Formula & Case & Method & Remark & Built-in bias from the top-minus-bottom electron barrier difference at zero electric displacement [V] \\
\hline
metal-ferroelectric-metal stack of (001)-oriented P4mm PbTiO3 and Pt(001) electrodes at zero bias & 17 cation planes thick, ending in PbO, fcc Pt strained to fit the film, abrupt single-domain model, with Sr in place of all the outermost cations at its top interface & RPBE on r2SCAN+rVV10 geometries & not checked against measurements; carriers spilled into the film in r2SCAN+rVV10, so barriers and fields reflect a pinned band edge, not the interface; such voltages were far off in lab checks, mostly with the wrong sign & -0.44 \\